Calculated properties

When W substituting for Ni (site 1 of 2) in trilayer nickelate La438 (1 in 6) is calculated with DFT-PBEsol (remark: doubtful: differences from other cells or methods may come from unequal k-meshes, smearings or other settings), the maximum site-projected spin moment is 0.894 Bohr magnetons.
We ran MACE-MPA-0 (machine-learned potential) on triclinic GeSi₆Sn₅ (P1) (remark: doubtful: the cell and its end members may not have kept one structure) and found that its energy relative to the composition-weighted average of SiGe and SnSi in their P21 forms is 8.982 meV per atom.